DFT results

crystal & system & theory & remark & result \\
\hline
Hf$_{0.5}$Zr$_{0.5}$O$_{2}$ (orthorhombic, (100) orientation) on Al$_{2}$O$_{3}$ (amorphous) & O atom (bonded to 1 Al at 1.76 Å, 1 Hf at 2.09 Å and 1 Zr at 2.12 Å; 5.1 Å from the defect's centre; 0.1 Å into the orthorhombic Hf0.5Zr0.5O2 from the interface) at interstitial O (charge 0; 4.1 Å into the amorphous Al2O3 from the interface) in a stack & HSE06 ΔSCF & atoms' shifts narrowly missed their lab check; one small model of the interface; the alloy is an ordered stand-in; a lower structure may be missing & change in the same atom's O 1s binding energy on introducing the defect 0.02 eV \\
amorphous multicomponent oxide with In, Ga and Zn cations in a mole ratio of 3:2:1 & O atom (of a hydroxyl; neighbours Ga at 1.93 Å (which has 4 O), In at 2.33 Å (6 O), In at 2.60 Å (6 O); H at 0.973 Å; 0.97 Å from the defect) at interstitial H (charge +1; as a hydroxyl; nearest metals Ga at 2.4 Å, Zn at 2.7 Å, In at 2.7 Å, Ga at 2.8 Å and In at 3.2 Å) & LAK ΔSCF on r2SCAN geometries & a learned potential made the glass; without the cell's charged background, about 0.2 eV higher per unit of positive charge & oxygen 1s core-level binding energy minus its mean value in the film without defects 2.34 eV \\
OH-terminated m-ZrO$_{2}$(-111) (4.5 bridging OH nm⁻²) & O atom (bonded to C, and to Zr of the surface) of intact adsorbed tBuCOOH, at a coverage of 0.75/nm² & PBEsol ΔSCF on r2SCAN+rVV10 geometries & not checked against measurements; at best metastable, as a reacted form is lower & core-level O 1s binding-energy shift (relative to O bonded to C in gaseous tBuCOOH) -0.76 eV \\
amorphous In$_{3}$GaZn$_{2}$O$_{8}$ with an amorphous Al$_{2}$O$_{3}$ overlayer & O atom (bonded to 3 Al at 1.79 to 1.86 Å; 2.7 Å from the defect's centre; 1.2 Å into the amorphous Al2O3 from the interface) at an O vacancy (charge 0; 1.1 Å into the amorphous In3GaZn2O8 from the interface) in a stack & HSE06 ΔSCF & atoms' shifts narrowly missed their lab check; one small model of the interface; includes a wider rearrangement of the stack; atoms move off their sites & O 1s XPS peak shift toward higher binding energy from the average position inside the amorphous Al$_{2}$O$_{3}$ before the defect is introduced 0.48 eV \\